First-principles data

With r2SCAN, we obtain for orthorhombic YAlO3 an average on-site IFC (Y) of 241 N/m, an average on-site IFC (Al) of 322 N/m and an average on-site IFC (O) of 230 N/m.